Simulation summary

Crystal, Symmetry, Functional, Lowest optical phonon frequency at Γ (imaginary shown as negative) [cm⁻¹], Orientation-averaged phonon thermal conductivity at 300 K [W/(m·K)], in-plane (⊥ c) lattice thermal conductivity at 300 K [W/(m·K)], κL along the c axis at 300 K [W/(m·K)], "Isotopically pure lattice thermal conductivity κ_pure at 300 K, averaged over x, y and z [W/(m·K)]"
GaBAs2, P3m1, r²SCAN, 83.83, 47.47, 51.61, 39.18, 48.96